Calculated properties

Within GGA-PBEsol, a (100) surface slab of FeAs2 (~10 Å thick, outermost As replaced by Bi) is found to have a total magnetic moment per atom of 0.19 μB per atom. Within GGA-PBEsol, an indium-for-tin substitution (In_{Sn}) in Nb2CSn MAX phase (1 of 8 replaced) is found to have a mean density of states in a window of roughly ±0.4 eV centred on EF of 0.494 states/eV per atom. Within GGA-PBEsol, a nanosheet of ZrTe2 in #164 (1L) is found to have a work function Φ of 4.91 eV. Within HSE06@PBE, Ge2N2O in Cmc21 is found to have a calculated min. direct gap of 4.263 eV.